Au2CaIn2 (space group Pnma) was studied in DFT (r2SCAN), where its electron occupation of the 5d subshell per gold atom equals 9.7, its occupied Au 5d band center relative to the Fermi level equals -4.91 eV, its electron occupation of the 5s subshell per indium atom equals 1.3, its occupied In 5s band center relative to the Fermi level equals -5.74 eV, its electron occupation of the 5p subshell per indium atom equals 2.5 and its occupied In 5p band center relative to the Fermi level equals -3.08 eV.